First-principles data

Task: estimate the PBEsol result for the scandium indium gallium oxide ScIn2GaO6 (space group R3).
Answer: atomic volume 11.7 Å³/atom

Task: estimate the r2SCAN result for a neutral vacancy on the P sublattice (V(P)) (site 2 of 3) in Y8P4Se3 (space group C2/m) (30-atom cell).
Answer: average outward displacement of the defect's nearest neighbors 0.035 angstrom and max. displacement of host atoms 0.043 angstrom

Task: estimate the HSE06 result for As on the Se site (As(Se)) (3-fold site) in a sheet of Bi2Sb2Se3Te3 (1 in 6) (remark: doubtful: it includes the strain energy of another functional's geometry).
Answer: substitution energy 1.28 eV

Task: estimate the rVV10 result for the zirconium vanadium tin selenide ZrV2SnSe8 (space group C2).
Answer: magnetic moment per atom 0.16 μB/atom

Q: What does HISS give for the (11-20) surface of nickel fluoride NiF3 (space group R-3) (9.6 Å film)?
A: The largest atomic spin magnetic moment is 0.964 μB.

Task: estimate the PBEsol result for the zirconium titanium cobalt selenide Zr3Ti3CoSe2 (space group P-62m).
Answer: average DOS within approximately ±0.4 eV of the Fermi level 0.827 states/eV per atom, G_Hill 79.76 GPa, E_VRH 202.3 GPa, second-order elastic constant C11 236.1 GPa, second-order elastic constant C12 89.47 GPa and second-order elastic constant C13 106.4 GPa

Q: What does HSE06 give for Sr on the La site (Sr(La)) in BaLaNO (space group R3m) (1 in 7) (remark: doubtful)?
A: The total spin magnetic moment of the cell is 1 μB.

Task: estimate the r2SCAN result for Sc6SnGeS4 (space group C2/m).
Answer: average bond length from Ge to its 6 closest atoms 2.723 angstrom and average bond length from Sn to its 6 closest atoms 2.848 angstrom

Q: What does r2SCAN give for the (001) surface of Pd3AuCu (space group C2/c) (6.7 Å film)?
A: The average nearest-neighbor distance is 2.697 angstrom, the slab thickness between the outermost nuclei is 4.634 angstrom and the shortest interatomic distance is 2.655 angstrom.

Q: What does PBEsol give for the Y-Cu-Zn-Al compound Y2Cu3Zn4Al (space group P-4m2) (remark: doubtful: it relaxed to a cell whose proportions differ from the given one's by over 8%)?
A: The average DOS within approximately ±0.4 eV of the Fermi level is 0.511 states/eV per atom.

Q: What does r2SCAN give for pyrite PdSe2 (remark: doubtful: differences from other cells or methods may come from unequal k-meshes, smearings or other settings)?
A: The G_Hill is 15.56 GPa, the E_VRH is 44.18 GPa, the second-order elastic constant C11 is 99.50 GPa, the second-order elastic constant C12 is 87.06 GPa and the second-order elastic constant C44 is 28.25 GPa.

Q: What does mBEEF give for the iron chromium telluride FeCr2Te4 (space group C2/m)?
A: The average DOS within approximately ±0.4 eV of the Fermi level is 0.346 states/eV per atom, the spin polarization P close to the Fermi level is 16.54 % and the largest atomic spin magnetic moment is 3.295 μB.

Q: What does HSE06 give for the (101) surface of Sr3Al2O6 (space group I4/mmm) (3.7 Å film)?
A: The E_vac − E_VBM is 5.81 eV.

Task: estimate the rVV10 result for Li substituting for Si in CuSiO3 (space group Pmma) (12.5% Li) (remark: not the ground state; doubtful: the moment doesn't fit the electron count, so bands are partly filled on this k-mesh).
Answer: total spin magnetic moment of the cell 6.33 μB and largest atomic spin magnetic moment 0.625 μB

Task: estimate the LDA result for cubic Laves phase TiCo2.
Answer: magnetic moment per atom 0.00 μB/atom

Task: estimate the HSE06 result for Cd on the Tl site (Cd(Tl)) (8-fold site) in shandite-type Pd3Tl2S2 (1 in 8).
Answer: average DOS within approximately ±0.4 eV of the Fermi level 0.362 states/eV per atom